DFT results

an O vacancy with added 2 F near the interface of amorphous Al2O3 on amorphous InGaZnO4, 6.4 Å into the amorphous InGaZnO4 from interface 1 | HISS (remark: one site in one model; not checked against measurements) | E_bind(2 F) referenced to free atoms, positive for binding, q = 0 for both initial and final states: 9.19 eV | binding energy against dissociation into 2 free F atoms (positive = bound), at EF = EC of amorphous InGaZnO₄: 9.19 eV
gas-phase reaction Ge(NEt2)2 → Ge(NEt2) + NEt2 | CCSD(T)//PBE0-D3(BJ) (remark: not checked against measurements) | bond dissociation enthalpy, ΔH_298: 280.9 kJ mol⁻¹
wurtzite AlN alloyed with Lu at 8.33% of the cation sites, (0001) layer biaxially strained by +2%, one Al₄₄Lu₄N₄₈ quasirandom cell, no configurational averaging | r2SCAN+rVV10 (remark: this method missed its lab check) | high-frequency relative permittivity ε∞ perpendicular to c: 4.46 | ion-clamped dielectric constant parallel to c: 4.63
nitrogen segregated at the Ir(111)∥Ti(0001) coincidence interface, solute coverage 1 atom per 1.02 nm², 16:13 coincidence cell, 13.9° rotation, Ti strained 2.7% and 2.7% | RPBE (remark: not checked against measurements; an idealized interface, with no sites tried inside the Ti; the interface's composition is only metastable; a lower structure may exist) | E_seg at the most stable segregation site, relative to an interstitial site in bulk Ir (negative if bound): -4.71 eV
C₂H₂(ads) → CHC(ads) + H(ads) on the Ru(101̄5) surface | rev-vdW-DF2 | d(C–H) at the transition state for the bond being cleaved: 1.55 angstrom | magnitude of the TS imaginary frequency with the slab atoms held fixed: 780 cm⁻¹ | net atomic Bader charges summed over the adsorbate in the transition state: -0.75 e | change in forward activation energy on including zero-point energy: -0.10 eV
Ir(111) slab with a p(2×2) array of O adatoms in threefold fcc positions (¼ monolayer), C atom (in CH3; bonded to 3 H, and to O of the surface) of reacted AlMe2(OiPr) (split into C4H10AlO (on Ir and O) and CH3 (on O)), adsorbate coverage of 0.98 per nm² | r2SCAN on r2SCAN+rVV10 geometries (remark: other products may be lower) | Q_Bader of C (ground state): 0.47 e | final-state partial charge on C from Bader analysis, including the charge of the core hole: -0.60 e | increase in the adsorbate's Bader electron population with the core hole (an overestimate of the charge transfer): 0.83
reaction Mo(PhEt)2* → Mo(PhEt)* + PhEt* on Mo(321), PhEt: ethylbenzene | harmonic transition-state theory on r2SCAN+rVV10//rev-vdW-DF2 (remark: the same calculation in rev-vdW-DF2 missed its lab check on barriers; the barrier may be too low, as DFT didn't follow the whole path) | log₁₀ of the forward rate constant kf (s⁻¹) at 200 °C: 8.8 | log₁₀ of the forward rate constant kf (s⁻¹) at 300 °C: 9.6 | log₁₀ of the forward rate constant kf (s⁻¹) at 400 °C: 10.1 | 300 °C reverse rate constant per site at unit coverages, log10(k/s⁻¹): 4.7 | log10 of the reactive sticking probability at 300 °C: 0.0
TiC (space group Fm-3m), Co on C's site, rich limits set by the pure elements or spontaneous vacancies, ignoring other compounds | r2SCAN (remark: not checked against measurements) | heat of solution of bulk cobalt at the Ti-rich limit: 3.52 eV | heat of solution of bulk cobalt at the C-rich limit: 4.32 eV
gaseous VO, name: vanadium monoxide | ωB97M-V//ωB97X-D3(BJ) (remark: the doublet is spin-contaminated, so the true gap may differ much) | electronic spin-state splitting E_doublet − E_quartet: 0.33 eV
amorphous Si3N4 with 4.3 NH2 and 4.3 NH per nm², reaction N-H* + HfCl4 → N-HfCl3* + HCl at a full inhibitor layer of butylamine (bound by BuNH2 → C4H11N*; 1.7 per nm²), 1.16 nm² cell, gas at 10 Pa | transition-state theory on optB88-vdW//r2SCAN+rVV10 (remark: not checked against measurements; its edge-sharing tetrahedra may be unusually reactive; no saddle was found; one patch of a glass that a learned potential made; the products lie above the transition state; the slab has a lower form; with estimated vibrations) | decadic logarithm of the reaction probability per incident molecule at 250 °C: 0.0
diffusion of the As interstitial or interstitialcy along the Σ5 (001) twist grain boundary in diamond-cubic Si, net charge 0 e | PBEsol (remark: not checked against measurements) | migration activation energy Ea,m parallel to [310]: 1.74 eV | migration activation energy Ea,m parallel to [1̄30]: 1.74 eV | lowest-direction migration energy relative to bulk: 1.50 eV | migration barrier in the easiest direction minus the bulk's, plus the segregation energy: -0.25 eV
oxygen-doped wurtzite Al₀.₇₅Sc₀.₂₅N (6.25% of the anion sites) with 2.08% compensating cation vacancies, (0001) monodomain film, in-plane biaxial strain -2%, a single quasi-random Al₃₅Sc₁₂N₄₅O₃ configuration | r2SCAN (remark: not checked against measurements) | elastic constant C11: 338 GPa | elastic constant C12: 161 GPa | elastic constant C13: 123 GPa | elastic constant C33: 301 GPa | elastic constant C44: 88 GPa